Relaxed structures from a DFT study of these cases:
- a Si vacancy with added 2 H near the interface of HfSiO4 on Si(001)
- a Si vacancy near the interface of HfSiO4 on Si(001)

They can include metastable forms and reference structures, such as a clean host or a free molecule. Learned potentials proposed many of the starting structures, and made any amorphous part.

A periodic cell (H6Hf19O88Si122, charge -2), relaxed in r2SCAN:
235
Lattice="10.8885 0 0 0 10.8885 0 -1.2979 0.0441 32.6726" pbc="T T T"
O 1.215 3.949 0.048
O 3.592 6.823 0.05
O 9.252 1.436 0.124
Si 4.827 5.782 0.427
Si 5.632 10.255 0.427
Si 0.255 5.231 0.45
Si 8.112 2.506 0.628
Si 7.439 8.659 0.61
Si 10.355 0.355 0.681
Si 2.288 2.896 0.74
Si 2.554 7.932 0.715
Si 9.333 4.189 1.725
Si 6.486 1.246 1.756
Si 6.459 6.879 1.778
Si 3.846 9.541 1.833
Si 3.85 4.161 1.897
Si 9.195 9.577 1.874
Si 1.048 1.421 2.032
Si 1.108 6.736 2.051
Si 5.198 2.695 3.146
Si 7.894 5.496 3.083
Si 2.473 0.005 3.221
Si 10.563 8.181 3.218
Si 7.86 0.034 3.273
Si 10.587 2.853 3.281
Si 5.13 8.16 3.259
Si 2.511 5.439 3.38
Si 6.571 4.094 4.497
Si 3.812 1.392 4.572
Si 9.23 1.434 4.596
Si 9.197 6.824 4.564
Si 1.088 9.533 4.566
Si 6.501 9.536 4.608
Si 1.085 4.11 4.679
Si 3.832 6.843 4.684
Si 10.617 0.04 5.915
Si 5.225 5.446 5.935
Si 5.151 0.026 5.955
Si 2.449 2.72 5.978
Si 7.885 2.774 5.957
Si 10.583 5.495 5.962
Si 2.435 8.206 5.982
Si 7.861 8.173 5.958
Si 1.078 1.367 7.336
Si 6.524 1.386 7.298
Si 3.83 4.109 7.287
Si 9.241 4.126 7.342
Si 1.07 6.843 7.316
Si 3.794 9.568 7.348
Si 9.249 9.556 7.271
Si 6.535 6.807 7.354
Si 5.188 2.766 8.646
Si 2.463 5.478 8.643
Si -0.299 8.199 8.648
Si 7.882 10.892 8.65
Si 2.433 0.03 8.721
Si -0.281 2.749 8.691
Si 7.897 5.467 8.735
Si 5.155 8.185 8.702
Si 3.833 1.44 10.012
Si 9.213 1.371 10.026
Si 1.113 4.13 10.022
Si 1.042 9.529 10.037
Si 6.498 4.104 10.072
Si 3.798 6.808 10.065
Si 9.246 6.881 10.06
Si 6.556 9.531 10.062
Si 5.185 0.072 11.351
Si 7.851 2.707 11.418
Si 2.508 2.809 11.389
Si -0.251 5.503 11.37
Si 2.396 8.168 11.396
Si -0.332 10.887 11.382
Si 5.21 5.511 11.454
Si 7.829 8.115 11.484
Si 1.106 1.388 12.609
Si 3.756 9.634 12.621
Si 9.267 4.108 12.664
Si 3.835 4.17 12.831
Si 1.082 6.809 12.831
Si 9.202 9.54 12.794
Si 6.483 1.364 12.853
Si 6.383 6.912 12.926
H 4.602 8.781 13.477
Si -0.206 2.761 13.92
Si 2.421 0.058 13.994
Si 7.849 5.418 13.967
Si 5.154 2.775 14.239
Si 2.519 5.549 14.246
Si -0.313 8.19 14.157
Si 7.851 10.872 14.222
H 5.566 8.907 15.006
Si 9.332 1.466 15.276
Si 1.087 4.054 15.386
Si 9.097 6.807 15.387
Si 3.954 7.044 15.364
Si 1.172 9.562 15.413
Si 3.678 1.372 15.494
Si 6.614 4.129 15.549
Si 6.62 9.602 15.836
Si -0.487 5.299 16.546
Si -0.113 0.212 16.596
Si 5.588 5.964 16.617
Si 8.352 2.996 16.759
Si 2.782 8.457 16.766
Si 2.022 2.461 16.863
Si 7.351 7.549 16.853
Si 4.913 10.822 16.872
O 9.377 4.208 17.239
O 0.905 1.296 17.401
O 3.862 9.649 17.574
H 9.987 10.37 17.622
O 0.302 6.175 17.677
H 5.282 5.616 18.034
O 5.292 0.92 18.141
O 8.193 2.078 18.085
O 2.087 8.236 18.286
O 2.382 3.002 18.359
O 7.662 7.499 18.485
Hf 0.581 7.195 19.266
Si 4.74 1.042 19.638
O 3.115 0.669 19.665
O -0.332 0.486 19.837
O 9.906 8.584 19.768
Hf 3.175 9.423 19.768
Hf 8.818 1.761 19.923
Hf 1.486 2.111 19.922
O 9.8 5.906 20.018
O -0.153 3.275 20.132
O 4.13 7.765 20.15
O 7.512 0.407 20.293
O 5.059 2.474 20.289
O 4.296 5.076 20.266
O 1.907 6.277 20.329
Hf 8.243 7.306 20.332
O 1.268 9.271 20.327
O 8.295 3.664 20.463
Si -0.236 9.871 20.491
O 5.19 10.565 20.463
Si 9.693 4.409 20.717
Si 3.472 6.395 20.749
Si 4.182 3.65 21.018
O 2.646 3.191 21.079
O 7.578 9 21.25
Si 6.609 10.381 21.412
O 7.03 6.242 21.657
O 1.351 0.98 21.896
O 9.309 1.691 22.114
O 3.153 9.785 22.062
O -0.645 9.926 22.056
O 9.943 4.743 22.298
O 3.564 6.574 22.338
O 9.271 7.379 22.369
O 4.844 3.923 22.514
O 6.894 0.573 22.641
O 5.723 9.26 22.593
Si 2.639 0.315 22.7
O 3.804 1.38 22.926
Si 7.985 1.684 23.111
Si 9.632 6.043 23.225
Hf 7.315 8.021 23.168
Hf -0.208 0.426 23.287
Hf 6.516 5.079 23.297
Hf 4.084 8.232 23.273
O 7.259 3.105 23.368
O 5.709 6.98 23.875
O 2.036 8.013 24.015
O 1.829 0.034 24.1
O 8.224 5.883 24.057
Hf 4.585 2.689 24.183
O 0.013 6.184 24.2
O 8.866 1.011 24.351
O 7.819 9.136 24.664
Si 1.314 6.833 24.881
O -0.255 10.041 24.945
O 5.667 1.293 25.014
O 3.952 9.212 25.149
O 5.611 4.403 25.18
O 2.421 5.686 25.218
O 3.018 3.133 25.318
Hf 1.718 9.451 25.695
Hf 8.84 10.332 25.771
Si 2.525 4.401 26.196
O 0.94 7.698 26.2
Si 5.895 1.094 26.576
Si 4.512 9.261 26.671
O 7.434 0.688 26.922
O -1.063 1.192 26.948
O 1.066 4.274 26.927
O 5.639 8.155 27.046
O 5.058 10.717 27.079
Hf 5.703 4.421 27.196
O 1.206 10.644 27.207
O 5.602 2.49 27.301
O 3.58 4.622 27.442
O 8.978 9.195 27.397
O 3.153 9.098 27.518
O 7.626 4.708 27.725
Si 0.203 0.782 27.809
O 1.124 2.02 28.395
O 5.194 6.142 28.641
Si 5.799 7.651 28.604
Hf 8.405 1.096 28.671
Hf 0.598 4.1 28.773
O 9.568 3.208 28.887
Si 8.474 8.898 28.892
O 3.533 0.852 29.049
Si 8.643 4.599 28.976
O -0.927 5.613 29.045
O 7.385 7.684 28.974
O -0.59 0.298 29.175
O 5.243 3.804 29.548
O 7.838 10.268 29.468
Si 2.306 1.7 29.572
O 1.617 5.721 29.631
O 4.911 8.568 29.574
Hf 3.351 9.78 29.647
Hf 3.681 5.048 29.691
O 7.173 2.08 29.774
O -1.086 8.509 29.809
O 2.405 3.313 29.886
O 1.62 8.78 29.917
O 7.719 4.558 30.319
Si 6.546 3.402 30.425
Hf 0.177 7.02 30.395
O 1.574 0.676 30.604
Hf 0.196 10.104 30.735
O 3.858 10.268 31.542
O 3.975 5.395 31.576
O -0.95 6.1 31.709
H 6.569 8.306 31.912
O 6.117 3.195 31.959
O 0.4 8.427 32.047
O -1.044 10.797 32.031
H 1.697 2.241 32.32

A periodic cell (H6Hf19O88Si122), relaxed in r2SCAN:
235
Lattice="10.8885 0 0 0 10.8885 0 -1.2979 0.0441 32.6726" pbc="T T T"
O 9.21 1.367 0.131
O 1.163 3.886 0.054
O 3.554 6.759 0.068
Si 0.227 5.186 0.442
Si 4.796 5.726 0.44
Si 5.605 10.196 0.458
Si 8.08 2.449 0.624
Si 7.398 8.586 0.62
Si 10.323 0.291 0.671
Si 2.236 2.83 0.736
Si 2.528 7.882 0.728
Si 9.3 4.129 1.725
Si 6.453 1.188 1.762
Si 6.418 6.814 1.797
Si 3.808 4.089 1.888
Si 3.82 9.47 1.865
Si 9.161 9.507 1.863
Si 1.004 1.354 2.037
Si 1.073 6.676 2.054
Si 5.144 2.619 3.142
Si 7.846 5.418 3.085
Si 10.514 8.107 3.214
Si 2.421 10.82 3.225
Si 10.537 2.779 3.284
Si 5.092 8.076 3.288
Si 7.821 10.844 3.267
Si 2.464 5.358 3.372
Si 6.514 4.013 4.492
Si 3.76 1.316 4.572
Si 9.181 1.351 4.595
Si 9.146 6.748 4.557
Si 1.033 9.455 4.563
Si 6.466 9.461 4.616
Si 1.038 4.03 4.676
Si 3.783 6.742 4.691
Si 7.819 2.685 5.942
Si 5.16 5.332 5.95
Si 10.526 5.413 5.946
Si 5.093 10.829 5.946
Si 10.558 10.841 5.919
Si 2.389 2.63 5.981
Si 2.382 8.118 5.963
Si 7.817 8.09 5.966
Si 1.019 1.273 7.337
Si 6.463 1.298 7.288
Si 3.77 3.984 7.322
Si 9.181 4.033 7.31
Si 6.466 6.722 7.335
Si 1.017 6.756 7.29
Si 3.731 9.478 7.332
Si 9.2 9.47 7.294
Si 2.385 5.386 8.627
Si -0.309 8.116 8.648
Si 7.809 10.819 8.648
Si 5.096 2.587 8.687
Si 10.531 2.655 8.666
Si 7.818 5.364 8.689
Si 5.09 8.1 8.684
Si 2.363 10.802 8.718
Si 9.146 1.289 10.02
Si 1.039 4.024 9.988
Si 6.436 3.97 10.018
Si 3.699 6.748 10.033
Si 9.217 6.756 9.97
Si 3.756 1.218 10.094
Si 1.012 9.434 10.088
Si 6.461 9.466 10.051
Si 2.407 2.673 11.347
Si 5.061 5.347 11.326
Si -0.348 5.383 11.321
Si 7.893 8.114 11.332
Si 7.756 2.602 11.405
Si -0.399 10.81 11.38
Si 2.366 8.067 11.484
Si 5.076 10.71 11.53
Si 6.577 6.625 12.545
Si 1.022 1.3 12.624
Si 9.183 4 12.632
Si 6.375 1.287 12.85
Si 3.73 4.034 12.757
Si 0.927 6.718 12.771
Si 9.128 9.493 12.81
Si 3.725 9.317 12.99
H 5.812 7.534 13.439
Si -0.363 2.63 13.922
Si 7.834 5.324 13.996
Si 2.343 10.896 14.031
Si 2.257 5.302 14.075
Si 5.055 2.739 14.208
Si -0.391 8.13 14.152
Si 7.69 10.791 14.223
H 3.02 6.177 15.018
Si 4.565 8.258 15.084
Si 9.091 1.44 15.3
Si 0.868 3.971 15.373
Si 8.962 6.842 15.392
Si 0.997 9.59 15.412
Si 3.57 1.41 15.492
Si 6.403 4.203 15.52
Si 6.397 9.601 15.88
Si 5.434 6.285 16.25
Si -0.643 5.3 16.533
Si -0.31 0.214 16.593
Si 2.817 8.804 16.726
Si 1.88 2.445 16.847
Si 8.153 3.029 16.8
Si 4.84 0.105 16.947
Si 7.269 7.621 16.933
O 9.205 4.227 17.209
O 0.786 1.262 17.273
H 4.435 6.078 17.34
O 0.201 6.113 17.64
O 3.7 9.943 17.729
H 9.84 10.379 17.659
O 2.201 7.95 17.955
O 8.091 2.116 18.122
O 5.31 1.096 18.166
O 2.26 2.988 18.325
O 7.644 7.501 18.523
Hf 0.698 7.238 19.118
Si 4.827 1.204 19.695
O 10.012 8.612 19.71
O -0.277 0.56 19.807
O 3.21 0.86 19.784
Hf 8.873 1.82 19.936
O 9.865 5.963 20.027
O 4.193 7.866 20.019
O 1.385 9.377 20.022
Hf 3.346 9.61 19.956
Hf 1.563 2.248 20.058
O -0.105 3.351 20.177
O 4.422 5.192 20.232
O 1.991 6.347 20.239
O 7.574 0.46 20.302
O 5.188 2.62 20.34
Hf 8.34 7.352 20.369
Si -0.128 9.924 20.389
O 8.345 3.717 20.468
O 5.264 10.681 20.477
Si 9.731 4.482 20.743
Si 3.554 6.505 20.661
Si 4.303 3.803 21.049
O 2.754 3.373 21.1
O 7.674 9.068 21.274
Si 6.692 10.438 21.434
O 7.128 6.297 21.679
O 1.422 1.094 21.934
O -0.414 9.93 21.979
O 9.37 1.694 22.095
O 3.181 9.877 22.06
O 3.625 6.718 22.244
O 9.958 4.806 22.325
O 9.349 7.455 22.381
O 4.927 4.045 22.554
O 5.766 9.302 22.563
Si 2.704 0.419 22.741
O 6.956 0.627 22.661
O 3.884 1.466 22.917
Si 8.067 1.722 23.124
Si 9.704 6.121 23.246
Hf 7.385 8.069 23.181
Hf -0.141 0.421 23.283
Hf 4.178 8.259 23.328
O 7.372 3.161 23.378
Hf 6.626 5.112 23.352
O 5.761 7.026 23.886
O 2.134 8.042 24.035
O 1.892 0.095 24.119
O 8.298 6 24.095
Hf 4.639 2.768 24.219
O 0.099 6.233 24.195
O 8.957 1.039 24.345
O 7.853 9.215 24.65
Si 1.394 6.868 24.896
O -0.195 10.043 24.923
O 5.704 1.345 25.014
O 5.688 4.448 25.194
O 2.486 5.709 25.234
O 4.017 9.277 25.169
O 3.063 3.163 25.336
Hf 1.79 9.48 25.72
Hf 8.912 10.362 25.788
Si 2.559 4.426 26.22
O 1.009 7.73 26.211
Si 5.945 1.131 26.576
Si 4.568 9.306 26.698
O 7.485 0.721 26.906
O 1.097 4.295 26.936
O -1.019 1.199 26.953
O 5.677 8.182 27.065
O 5.111 10.76 27.096
Hf 5.744 4.454 27.237
O 1.227 10.641 27.227
O 5.645 2.525 27.3
O 9.01 9.196 27.389
O 3.611 4.636 27.465
O 3.196 9.135 27.524
Si 0.236 0.79 27.83
O 7.658 4.724 27.762
O 1.165 2.026 28.401
Si 5.826 7.671 28.624
Hf 8.433 1.107 28.677
O 5.214 6.165 28.66
Hf 0.627 4.1 28.783
O 9.597 3.205 28.906
Si 8.503 8.9 28.888
Si 8.673 4.595 29.014
O 7.414 7.689 28.985
O 3.573 0.854 29.078
O -0.9 5.609 29.07
O -0.565 0.309 29.188
O 5.277 3.823 29.545
O 7.866 10.272 29.454
Si 2.34 1.701 29.587
O 1.64 5.719 29.644
O 4.937 8.592 29.589
Hf 3.699 5.053 29.704
Hf 3.362 9.782 29.668
O 7.186 2.074 29.775
O -1.06 8.507 29.807
O 2.433 3.313 29.906
O 1.633 8.766 29.931
Si 6.562 3.392 30.435
O 7.747 4.538 30.356
Hf 0.19 7.008 30.407
O 1.598 0.66 30.599
Hf 0.213 10.091 30.738
O 3.98 5.365 31.599
O 3.832 10.232 31.578
O -0.944 6.075 31.72
H 6.512 8.222 31.921
O 6.102 3.156 31.958
O -1.053 10.762 32.029
O 0.4 8.41 32.061
H 1.635 2.167 32.317

A periodic cell (H6Hf19O88Si122, charge +2), relaxed in HSE06:
235
Lattice="10.8885 0 0 0 10.8885 0 -1.2979 0.0441 32.6726" pbc="T T T"
O 1.189 3.927 0.105
O 3.599 6.81 0.119
O 9.243 1.416 0.173
Si 4.827 5.763 0.441
Si 0.247 5.222 0.462
Si 5.621 10.237 0.46
Si 8.104 2.494 0.633
Si 7.423 8.645 0.64
Si 10.348 0.336 0.705
Si 2.547 7.92 0.731
Si 2.27 2.874 0.76
Si 9.327 4.175 1.734
Si 6.479 1.23 1.766
Si 6.447 6.864 1.804
Si 3.842 4.141 1.905
Si 3.841 9.516 1.87
Si 9.181 9.562 1.893
Si 1.035 1.405 2.06
Si 1.099 6.722 2.067
Si 5.187 2.674 3.144
Si 7.885 5.479 3.084
Si 10.551 8.164 3.221
Si 2.463 10.874 3.231
Si 7.848 0.018 3.278
Si 10.571 2.841 3.291
Si 5.12 8.137 3.285
Si 2.503 5.419 3.379
Si 6.559 4.075 4.485
Si 3.803 1.376 4.567
Si 9.218 1.416 4.595
Si 9.185 6.806 4.556
Si 1.073 9.515 4.561
Si 6.497 9.524 4.618
Si 1.077 4.094 4.678
Si 3.814 6.811 4.699
Si 5.137 0.015 5.945
Si 10.608 0.022 5.903
Si 7.87 2.761 5.941
Si 5.214 5.409 5.929
Si 10.566 5.479 5.945
Si 2.438 2.696 5.967
Si 2.413 8.188 5.972
Si 7.859 8.154 5.951
Si 1.065 1.347 7.318
Si 6.517 1.38 7.281
Si 3.813 4.073 7.284
Si 9.235 4.102 7.316
Si 1.042 6.821 7.301
Si 6.523 6.785 7.321
Si 9.244 9.546 7.26
Si 3.779 9.551 7.316
Si 5.162 2.72 8.65
Si 2.428 5.445 8.608
Si -0.303 8.193 8.641
Si 5.144 8.167 8.647
Si 7.882 10.898 8.617
Si -0.294 2.727 8.665
Si 7.878 5.447 8.693
Si 2.426 10.888 8.691
Si 3.796 1.381 10.017
Si 9.21 1.359 10.005
Si 1.098 4.096 9.993
Si 6.525 4.058 10.034
Si 3.763 6.81 9.981
Si 9.251 6.822 10.013
Si 1.043 9.535 10.028
Si 6.527 9.53 9.982
Si -0.262 5.47 11.337
Si 5.233 0.032 11.373
Si 7.842 2.677 11.406
Si 2.484 2.769 11.367
Si 5.062 5.416 11.352
Si 2.373 8.088 11.388
Si 7.903 8.238 11.388
Si -0.329 10.884 11.362
Si 6.738 6.536 12.457
Si 3.571 9.751 12.47
Si 1.088 1.379 12.6
Si 9.264 4.082 12.621
Si 3.798 4.096 12.829
Si 1.032 6.764 12.816
Si 9.237 9.569 12.809
Si 6.492 1.362 12.862
Si -0.218 2.759 13.936
Si 2.409 0.07 14.057
Si 7.89 5.351 14.074
Si -0.327 8.161 14.133
Si 5.149 2.759 14.227
Si 2.423 5.439 14.196
Si 7.88 10.902 14.214
H 4.271 7.738 14.267
H 5.749 8.967 14.739
Si 9.309 1.492 15.282
Si 1.034 4.029 15.432
Si 9.086 6.842 15.413
Si 3.789 6.905 15.436
Si 1.111 9.55 15.383
Si 3.687 1.413 15.506
Si 6.576 4.08 15.588
Si 6.63 9.612 15.776
Si -0.164 0.192 16.569
Si -0.512 5.321 16.584
Si 5.611 5.978 16.582
Si 8.348 2.981 16.815
Si 2.732 8.569 16.801
Si 4.92 10.835 16.838
Si 1.998 2.431 16.89
Si 7.346 7.585 16.885
O 9.331 4.234 17.224
O 0.91 1.234 17.273
O 3.864 9.663 17.416
O 0.304 6.213 17.643
H 9.949 10.342 17.592
H 5.091 5.665 17.938
O 5.339 0.85 18.13
O 8.218 2.043 18.096
O 2.073 8.217 18.233
O 2.337 2.949 18.368
O 7.653 7.518 18.476
Hf 0.602 7.189 19.3
O 3.157 0.657 19.638
Si 4.784 1.024 19.637
O -0.315 0.455 19.832
O 9.923 8.573 19.763
Hf 8.84 1.724 19.985
O 9.835 5.896 20.002
O 4.166 7.759 20.025
Hf 3.217 9.454 20.022
Hf 1.538 2.131 20.06
O 5.095 2.472 20.242
O -0.1 3.272 20.166
O 4.371 5.074 20.244
O 7.494 0.404 20.311
O 1.98 6.272 20.28
O 1.274 9.215 20.327
O 8.344 3.65 20.43
Hf 8.254 7.291 20.38
Si -0.225 9.85 20.508
O 5.197 10.558 20.496
Si 9.726 4.404 20.724
Si 3.546 6.403 20.702
Si 4.275 3.661 21.026
O 2.731 3.225 21.111
O 7.6 8.994 21.271
Si 6.628 10.368 21.462
O 7.072 6.237 21.663
O 1.401 0.969 21.907
O 9.33 1.657 22.106
O 3.168 9.787 22.092
O -0.603 9.915 22.067
O 9.959 4.746 22.295
O 3.639 6.642 22.274
O 9.309 7.371 22.331
O 4.928 3.909 22.514
O 5.741 9.245 22.613
O 6.927 0.568 22.671
Si 2.67 0.328 22.759
O 3.837 1.381 22.935
Si 8.03 1.669 23.138
Si 9.681 6.054 23.218
Hf 7.366 8.009 23.204
Hf -0.182 0.391 23.341
O 7.362 3.115 23.376
Hf 6.586 5.037 23.355
Hf 4.164 8.187 23.383
O 5.756 6.965 23.911
O 1.845 0.035 24.128
O 8.273 5.935 24.055
O 2.115 7.995 24.052
Hf 4.575 2.709 24.226
O 0.07 6.203 24.162
O 8.923 0.999 24.358
O 7.862 9.146 24.66
Si 1.355 6.824 24.895
O 5.668 1.324 25.032
O -0.233 10.026 24.964
O 5.642 4.391 25.171
O 2.445 5.667 25.231
O 3.975 9.234 25.199
O 3.015 3.127 25.347
Hf 1.744 9.435 25.752
Hf 8.863 10.32 25.821
Si 2.527 4.395 26.228
O 0.96 7.682 26.206
Si 5.912 1.111 26.591
Si 4.527 9.294 26.725
O 7.443 0.677 26.923
O 1.073 4.275 26.948
O -1.064 1.171 26.97
O 5.643 8.187 27.096
O 5.053 10.757 27.104
Hf 5.718 4.438 27.232
O 1.182 10.621 27.24
O 5.647 2.512 27.312
O 8.97 9.171 27.424
O 3.592 4.614 27.462
O 3.155 9.122 27.548
Si 0.199 0.776 27.841
O 7.628 4.733 27.755
O 1.126 2.013 28.41
Si 5.786 7.661 28.648
Hf 8.398 1.104 28.689
O 5.177 6.153 28.657
Hf 0.594 4.092 28.789
O 9.564 3.213 28.893
Si 8.461 8.897 28.922
Si 8.645 4.602 29.002
O 7.367 7.694 29.026
O 3.531 0.842 29.092
O -0.923 5.609 29.08
O -0.601 0.314 29.206
O 7.84 10.275 29.481
Si 2.301 1.693 29.592
O 5.258 3.822 29.56
O 4.885 8.566 29.614
Hf 3.674 5.041 29.707
O 1.613 5.712 29.655
Hf 3.333 9.779 29.686
O 7.173 2.08 29.803
O -1.097 8.51 29.838
O 2.4 3.305 29.902
O 1.596 8.776 29.94
O 7.728 4.552 30.346
Si 6.553 3.405 30.44
Hf 0.166 7.012 30.395
O 1.567 0.664 30.619
Hf 0.181 10.097 30.747
O 3.969 5.38 31.606
O 3.832 10.255 31.597
O -0.943 6.096 31.743
O 6.121 3.192 31.977
H 6.555 8.279 31.951
O 0.41 8.416 32.072
O -1.035 10.773 32.084
H 1.663 2.209 32.339

A periodic cell (H6Hf19O88Si122, charge +1, net moment 1 μB), relaxed in HSE06:
235
Lattice="10.8885 0 0 0 10.8885 0 -1.2979 0.0441 32.6726" pbc="T T T"
O 1.196 3.932 0.095
O 3.599 6.813 0.105
O 9.248 1.422 0.163
Si 4.828 5.767 0.442
Si 0.25 5.223 0.465
Si 5.626 10.243 0.457
Si 8.108 2.496 0.633
Si 7.429 8.652 0.637
Si 10.35 0.34 0.703
Si 2.55 7.922 0.729
Si 2.277 2.881 0.758
Si 9.329 4.178 1.733
Si 6.484 1.234 1.767
Si 6.454 6.867 1.795
Si 3.846 4.146 1.907
Si 3.844 9.522 1.86
Si 9.186 9.567 1.893
Si 1.042 1.408 2.053
Si 1.104 6.724 2.066
Si 5.193 2.679 3.147
Si 7.89 5.484 3.083
Si 10.557 8.168 3.222
Si 2.47 10.878 3.229
Si 7.854 0.023 3.281
Si 10.578 2.843 3.286
Si 5.126 8.141 3.274
Si 2.506 5.423 3.383
Si 6.566 4.08 4.487
Si 3.809 1.378 4.568
Si 9.226 1.422 4.595
Si 9.19 6.81 4.558
Si 1.082 9.519 4.562
Si 6.499 9.523 4.61
Si 1.08 4.095 4.678
Si 3.825 6.821 4.69
Si 5.146 0.013 5.944
Si 10.617 0.028 5.903
Si 7.88 2.766 5.942
Si 5.22 5.419 5.927
Si 10.573 5.48 5.947
Si 2.442 2.699 5.968
Si 2.425 8.19 5.972
Si 7.862 8.16 5.951
Si 1.075 1.348 7.325
Si 6.525 1.379 7.275
Si 3.821 4.082 7.276
Si 9.239 4.108 7.323
Si 1.055 6.824 7.296
Si 6.53 6.79 7.328
Si 9.251 9.549 7.255
Si 3.788 9.553 7.324
Si 7.893 0.015 8.616
Si 5.172 2.727 8.632
Si 2.437 5.447 8.61
Si -0.293 8.196 8.63
Si -0.285 2.73 8.671
Si 7.886 5.452 8.705
Si 5.153 8.17 8.663
Si 2.434 10.892 8.703
Si 3.822 1.394 10.008
Si 9.22 1.362 10.013
Si 1.107 4.099 10.001
Si 6.515 4.059 10.029
Si 3.767 6.802 9.993
Si 9.263 6.842 10.011
Si 1.051 9.52 10.027
Si 6.546 9.543 9.99
Si -0.255 5.481 11.342
Si 5.227 0.042 11.358
Si 7.845 2.688 11.406
Si 2.5 2.769 11.37
Si 5.096 5.421 11.353
Si 2.39 8.109 11.39
Si 7.912 8.223 11.385
Si -0.315 10.88 11.366
Si 6.633 6.663 12.545
Si 3.696 9.656 12.531
Si 1.116 1.362 12.606
Si 9.254 4.105 12.627
Si 3.814 4.109 12.826
Si 1.053 6.774 12.815
Si 9.236 9.565 12.805
Si 6.495 1.357 12.853
Si -0.217 2.754 13.919
Si 2.459 0.033 14.036
Si 7.866 5.392 14.057
Si -0.317 8.165 14.137
Si 5.156 2.756 14.227
Si 2.43 5.437 14.204
Si 7.878 10.896 14.216
H 4.271 7.743 14.376
H 5.721 8.965 14.784
Si 9.32 1.485 15.278
Si 1.036 4.02 15.422
Si 9.094 6.837 15.415
Si 1.135 9.555 15.381
Si 3.688 1.399 15.504
Si 3.779 6.876 15.501
Si 6.593 4.086 15.574
Si 6.627 9.611 15.792
Si -0.146 0.194 16.564
Si -0.502 5.316 16.579
Si 5.624 5.956 16.612
Si 8.358 2.983 16.801
Si 2.73 8.562 16.822
Si 2.002 2.429 16.883
Si 7.351 7.58 16.884
Si 4.917 10.833 16.853
O 9.345 4.23 17.232
O 0.912 1.238 17.302
O 3.861 9.662 17.47
H 9.967 10.336 17.584
O 0.313 6.208 17.651
H 5.158 5.634 17.985
O 5.329 0.863 18.141
O 8.216 2.053 18.094
O 2.069 8.242 18.272
O 2.341 2.956 18.365
O 7.649 7.516 18.485
Hf 0.586 7.183 19.305
O 3.145 0.659 19.648
Si 4.772 1.024 19.643
O -0.325 0.454 19.834
O 9.913 8.571 19.769
Hf 8.831 1.727 19.971
Hf 1.525 2.127 20.033
O 9.823 5.895 20.009
Hf 3.194 9.441 19.957
O 4.156 7.755 20.057
O -0.115 3.27 20.163
O 7.493 0.402 20.309
O 5.083 2.469 20.258
O 4.353 5.071 20.254
O 1.964 6.27 20.291
O 1.262 9.216 20.347
O 8.33 3.65 20.438
Hf 8.243 7.292 20.375
Si -0.236 9.85 20.511
O 5.191 10.555 20.492
Si 9.714 4.401 20.726
Si 3.528 6.397 20.717
Si 4.252 3.655 21.029
O 2.709 3.216 21.107
O 7.588 8.992 21.269
Si 6.619 10.369 21.454
O 7.058 6.236 21.666
O 1.386 0.966 21.901
O 9.323 1.663 22.107
O 3.162 9.781 22.074
O -0.625 9.918 22.068
O 9.949 4.744 22.298
O 3.619 6.622 22.292
O 9.295 7.37 22.34
O 4.905 3.906 22.519
O 5.735 9.25 22.614
Si 2.66 0.317 22.739
O 6.918 0.57 22.665
O 3.821 1.376 22.936
Si 8.019 1.672 23.132
Si 9.664 6.051 23.221
Hf 7.35 8.011 23.201
Hf -0.191 0.398 23.33
Hf 6.567 5.042 23.348
O 7.343 3.115 23.372
Hf 4.142 8.197 23.358
O 5.74 6.969 23.903
O 2.095 7.996 24.045
O 8.257 5.924 24.059
O 1.837 10.914 24.113
Hf 4.564 2.702 24.22
O 0.052 6.198 24.169
O 8.91 1.002 24.356
O 7.852 9.142 24.664
Si 1.341 6.824 24.893
O 5.663 1.321 25.029
O -0.242 10.032 24.961
O 5.629 4.39 25.173
O 2.431 5.669 25.231
O 3.965 9.226 25.188
O 3.005 3.127 25.344
Hf 1.734 9.438 25.739
Hf 8.855 10.323 25.812
Si 2.519 4.396 26.225
O 0.949 7.686 26.203
Si 5.904 1.107 26.588
Si 4.517 9.287 26.714
O 7.436 0.677 26.924
O 1.066 4.274 26.949
O -1.07 1.174 26.969
O 5.635 8.18 27.085
O 5.047 10.749 27.095
Hf 5.71 4.433 27.227
O 1.184 10.633 27.225
O 5.633 2.506 27.309
O 8.969 9.178 27.42
O 3.585 4.615 27.458
O 3.147 9.12 27.54
O 7.624 4.725 27.749
Si 0.196 0.777 27.835
O 1.12 2.013 28.411
Si 5.783 7.659 28.637
Hf 8.396 1.099 28.687
O 5.176 6.15 28.652
Hf 0.589 4.092 28.79
O 9.56 3.21 28.892
Si 8.461 8.896 28.917
Si 8.641 4.598 28.996
O 7.366 7.692 29.012
O 3.526 0.845 29.084
O -0.928 5.605 29.075
O -0.6 0.307 29.2
O 7.838 10.272 29.48
Si 2.297 1.693 29.59
O 5.253 3.82 29.557
O 4.886 8.565 29.604
Hf 3.671 5.041 29.708
O 1.609 5.711 29.654
Hf 3.335 9.782 29.685
O 7.169 2.079 29.794
O -1.098 8.507 29.832
O 2.397 3.305 29.899
O 1.6 8.779 29.938
O 7.722 4.551 30.339
Si 6.548 3.402 30.437
Hf 0.164 7.011 30.402
O 1.566 0.664 30.617
Hf 0.181 10.096 30.747
O 3.967 5.38 31.601
O 3.842 10.261 31.587
O -0.947 6.094 31.74
H 6.562 8.294 31.945
O 6.12 3.188 31.973
O 0.408 8.415 32.067
O -1.04 10.774 32.075
H 1.674 2.223 32.335
